Computed values

r²SCAN+D3(BJ) predicts that a neutral O-site vacancy (site 2 of 4) in orthorhombic W2TiVO8 [#44] (36-atom cell, from the pure elements) (remark: doubtful: it includes the strain energy of another functional's geometry) has an E_f of 4.42 eV.
SevenNet-0 (machine-learned potential) predicts that the neutral N self-interstitial in rhombohedral YScN2 [#160] (48-atom cell, from the pure elements) has an E_f of 2.28 eV.
HSE gives a neutral Ag vacancy in Ag2SnSiTe4 [Fmm2] (32-atom cell, from the pure elements) (remark: doubtful: it includes the strain energy of another functional's geometry) an E_f of 0.60 eV.
r²SCAN+SOC gives a neutral Mg-site vacancy in tetragonal MgTi2Sn [#123] (32-atom cell, from the pure elements) an E_f of 1.46 eV.
HSE predicts that a neutral Zr-site vacancy (site 2 of 2) in monoclinic Zr2Ta2WC5 [#8] (30-atom cell, from the pure elements) (remark: doubtful: it includes the strain energy of another functional's geometry) has an E_f of 6.48 eV.
GGA-PBEsol predicts that a neutral Y-on-Ni antisite defect in hexagonal YNi2Zn3 [#191] (36-atom cell, from the pure elements) has an E_f of 1.90 eV.
HSE gives a neutral Hf-site vacancy in tetragonal Hf2Pd9Sn [#123] (24-atom cell, from the pure elements) (remark: doubtful: it includes the strain energy of another functional's geometry) an E_f of 5.19 eV.
BLYP predicts that a neutral O-site vacancy (next to 1 Mn and 1 Ti) in trigonal Ba3Ti2MnO9 [#164] (30-atom cell, from the pure elements) (remark: doubtful: it includes the strain energy of another functional's geometry) has an E_f of 3.56 eV.
AM05 gives a neutral Sn-on-Rh antisite (9-fold site) in HfRhSn [P-62c] (36-atom cell, from the pure elements) (remark: doubtful: it includes the strain energy of another functional's geometry) an E_f of 3.87 eV.
MACE-MPA-0 (machine-learned potential) gives neutral H at an interstitial site in hexagonal Ti5Ir3 [#193] (32-atom cell, from the pure elements) an E_f of -0.75 eV.
SevenNet-0 (machine-learned potential) predicts that a neutral Ta-site vacancy in tetragonal TaIrRhZn [#119] (32-atom cell, from the pure elements) (remark: doubtful: it relaxed to a cell whose proportions differ from the given one's by over 8%) has an E_f of 1.44 eV.
MS-B86bl gives neutral O at an interstitial site in ε-Fe3C (24-atom cell, from the pure elements) (remark: doubtful: it includes the strain energy of another functional's geometry) an E_f of -0.23 eV.